bare alpha-Al₂O₃ (0001), surface Al atom (bonded to 3 O, and to N of the adsorbate; 0.3 Å above the adsorbate-free surface's top heavy atom) beside intact adsorbed HNMe2, adsorbate coverage of 0.73 per nm² by PBEsol ΔSCF on r²SCAN+rVV10 geometries (remark: its calibration, in a metal, may not carry over) -> core-level Al 2p3/2 binding energy (from the vacuum level of the adsorbate-free surface, calibrated to one measured line) 78.10 eV